At the MACE-MPA-0 (machine-learned potential) level, MgB2GeN4 (I-42m) (+2.4% uniaxial strain along [100], other dimensions held) shows an energy relative to the unstrained cell of 4.877 meV/atom and a uniaxial stress, positive in tension of 7.520 GPa.